Ti2V2N (space group P4/mmm) / DFT-LDA (remark: doubtful: it includes the strain energy of another functional's geometry) / alloy formation enthalpy from the Pm-3m parent compounds Ti4N and V4N -2.740 meV atom⁻¹
Ti5V3N2 (space group I4/mmm) / r²SCAN (remark: doubtful: the cell and its end members may not have kept one structure) / alloy formation enthalpy from the Pm-3m parent compounds Ti4N and V4N -28.42 meV atom⁻¹